Calculated properties

At the r²SCAN+D3(BJ)-ATM level, ScAgSe₂ (No. 160) (+3% axial strain in the [0001] direction) shows a direction-averaged optical dielectric constant of 8.431 and a long-wavelength refractive index n_∞ averaged over polarisation directions of 2.904.

According to PBEsol, La₂TeSeHF (No. 44) (remark: doubtful) has a direction-averaged optical dielectric constant of 8.279 and a long-wavelength refractive index n_∞ averaged over polarisation directions of 2.877.

According to r2SCAN, HfTiRuPtSb₂ (No. 9) (remark: doubtful) has a direction-averaged optical dielectric constant of 16.73 and a long-wavelength refractive index n_∞ averaged over polarisation directions of 4.090.

According to LDA, Hg₃Al₃S₃IBr₂ (No. 157) (remark: doubtful) has a direction-averaged optical dielectric constant of 8.005 and a long-wavelength refractive index n_∞ averaged over polarisation directions of 2.829.

At the AK13 level, TiIrCdAl (No. 216) (remark: doubtful) shows a direction-averaged optical dielectric constant of 26.45 and a long-wavelength refractive index n_∞ averaged over polarisation directions of 5.143.

At the r2SCAN level, GeTe₂ (No. 92) (remark: doubtful) shows a direction-averaged optical dielectric constant of 11.05 and a long-wavelength refractive index n_∞ averaged over polarisation directions of 3.324.

At the PBEsol level, CuAl₃As₂S₂ (No. 115) (remark: doubtful) shows a direction-averaged optical dielectric constant of 8.229 and a long-wavelength refractive index n_∞ averaged over polarisation directions of 2.869.

According to PBEsol, Hf₂N₂S (No. 139) has a direction-averaged optical dielectric constant of 6.300 and a long-wavelength refractive index n_∞ averaged over polarisation directions of 2.510.

At the PBEsol level, Cu₂Au₂SnPbO₄ (No. 5) (remark: doubtful) shows a direction-averaged optical dielectric constant of 10.83 and a long-wavelength refractive index n_∞ averaged over polarisation directions of 3.291.

According to EV93, RbNaAuBi (No. 40) (remark: doubtful) has a direction-averaged optical dielectric constant of 10.48 and a long-wavelength refractive index n_∞ averaged over polarisation directions of 3.238.

According to r2SCAN, Na2HfZr3N6 (Cm) has a direction-averaged optical dielectric constant of 7.174 and a long-wavelength refractive index n_∞ averaged over polarisation directions of 2.679.

According to PBEsol, Mg₂CdHgZnS₅ (No. 8) has a direction-averaged optical dielectric constant of 5.782 and a long-wavelength refractive index n_∞ averaged over polarisation directions of 2.405.

At the r²SCAN+D3(BJ) level, K₂Na₂GeO₄ (No. 12) (at the lattice parameters of K₂Na₂SnO₄) (remark: doubtful) shows a direction-averaged optical dielectric constant of 3.458 and a long-wavelength refractive index n_∞ averaged over polarisation directions of 1.859.

According to r²SCAN+D3(BJ), AgAlGeSe₃S (No. 1) has a direction-averaged optical dielectric constant of 6.623 and a long-wavelength refractive index n_∞ averaged over polarisation directions of 2.574.

At the PBEsol level, OsP₄ (No. 20) (remark: doubtful) shows a direction-averaged optical dielectric constant of 18.14 and a long-wavelength refractive index n_∞ averaged over polarisation directions of 4.259.

According to PBEsol, SiGeO4 (P1) has a direction-averaged optical dielectric constant of 2.799 and a long-wavelength refractive index n_∞ averaged over polarisation directions of 1.673.

According to r²SCAN+D3(BJ), BaScGeF (No. 129) (+2% biaxial strain parallel to (110)) (remark: doubtful) has a direction-averaged optical dielectric constant of 7.992 and a long-wavelength refractive index n_∞ averaged over polarisation directions of 2.827.

At the BLYP level, RbBa₂TaO₅ (No. 71) shows a direction-averaged optical dielectric constant of 4.051 and a long-wavelength refractive index n_∞ averaged over polarisation directions of 2.013.

According to PBEsol, Cd₂SnO₄ (No. 12) (remark: doubtful) has a direction-averaged optical dielectric constant of 5.900, a κ_l,avg (300 K) of 5.138 W m-1 K-1, an orientation-averaged phonon thermal conductivity at 300 K for isotopically pure material of 5.182 W m-1 K-1 and a long-wavelength refractive index n_∞ averaged over polarisation directions of 2.429.

According to r²SCAN+D4, Cs2SrI3Cl (Immm) has a direction-averaged optical dielectric constant of 2.761 and a long-wavelength refractive index n_∞ averaged over polarisation directions of 1.662.

According to PBEsol, ordered Sn₀.₇₅Ge₀.₂₅S₂ (No. 1) has a direction-averaged optical dielectric constant of 6.212 and a long-wavelength refractive index n_∞ averaged over polarisation directions of 2.492.

At the PBEsol level, Sc₂CS (No. 122) (remark: doubtful) shows a direction-averaged optical dielectric constant of 12.67 and a long-wavelength refractive index n_∞ averaged over polarisation directions of 3.559.

At the EV93 level, Cs₃TaO₂S₂ (No. 44) shows a direction-averaged optical dielectric constant of 2.816 and a long-wavelength refractive index n_∞ averaged over polarisation directions of 1.678.

At the r2SCAN level, MgBeGe2As4 (I-4) (on the lattice of MgBeGe2P4) (remark: doubtful) shows a direction-averaged optical dielectric constant of 10.37 and a long-wavelength refractive index n_∞ averaged over polarisation directions of 3.220.

At the PBEsol level, Ag2CuPS4 (I-4) (remark: doubtful) shows a direction-averaged optical dielectric constant of 9.053 and a long-wavelength refractive index n_∞ averaged over polarisation directions of 3.009.

At the r²SCAN+D3(BJ)-ATM level, MgLa₂SiO₆ (No. 87) (-2.4% biaxial strain parallel to (001)) shows a direction-averaged optical dielectric constant of 4.381, a long-wavelength refractive index n_∞ averaged over polarisation directions of 2.093 and a birefringence (n_e − n_o) of 0.047.

At the PBEsol level, Na₂MgSiS₄ (No. 121) shows a direction-averaged optical dielectric constant of 4.781, a long-wavelength refractive index n_∞ averaged over polarisation directions of 2.187 and a birefringence (n_e − n_o) of 0.108.

At the PBEsol level, KRb₃Cl₄F₄ (No. 38) shows a direction-averaged optical dielectric constant of 2.666 and a long-wavelength refractive index n_∞ averaged over polarisation directions of 1.633.

At the PBEsol level, MgCdSnS₃ (No. 156) (remark: doubtful) shows a direction-averaged optical dielectric constant of 11.18 and a long-wavelength refractive index n_∞ averaged over polarisation directions of 3.343.

According to PBEsol, SrPbBrCl₃ (No. 25) (remark: doubtful) has a direction-averaged optical dielectric constant of 4.037 and a long-wavelength refractive index n_∞ averaged over polarisation directions of 2.009.

At the r2SCAN level, La₂SeSPo (No. 8) shows a direction-averaged optical dielectric constant of 7.362 and a long-wavelength refractive index n_∞ averaged over polarisation directions of 2.713.

At the r²SCAN+D3(BJ)-ATM level, Ca₂LaNbO₆ (No. 12) shows a direction-averaged optical dielectric constant of 4.329 and a long-wavelength refractive index n_∞ averaged over polarisation directions of 2.081.